DFT results

DFT-PBEsol predicts that the band of the antisymmetric C-H stretch of CH3 bonded to N (the higher in wavenumber of 2 such; 2 modes per cell) at the reacting site before the step O-H* + (O)2Hf(C5H5)(NMe2)* → (O)3Hf(C5H5)* + HNMe2 (earlier: HfCp(NMe2)3 binds at O-H and loses NMe2 as HNMe2, then the grafted group loses NMe2 as HNMe2 to another O-H) on amorphous SiO2 surface with 4.1 OH groups per nm² (1.5 nm² cell) (remark: not checked against measurements; one small patch, and a learned potential made the glass) has a surface-normal component of the infrared intensity per cell of 0.7 km/mol.